First-principles data

LuPt2Si2 (I4/mmm) / HSEsol / near-Fermi-level density of states (DOS, window half-width ≈ 0.2 eV): 0.433 states/eV per atom
Ni4CuAl3 (P4/mmm) / DFT-r2SCAN / near-Fermi-level density of states (DOS, window half-width ≈ 0.2 eV): 0.450 states/eV per atom
P4Te3 (R-3m), at 1.5 GPa / HSE06+D3(BJ) / near-Fermi-level density of states (DOS, window half-width ≈ 0.2 eV): 0.147 states/eV per atom
Sc3AlN (Cmmm) / r2SCAN+D3(BJ)-ATM / near-Fermi-level density of states (DOS, window half-width ≈ 0.2 eV): 0.529 states/eV per atom